Simulation summary

PBEsol gives SrZrPt2Zn2 [P-3m1] an incompressibility of 86 GPa.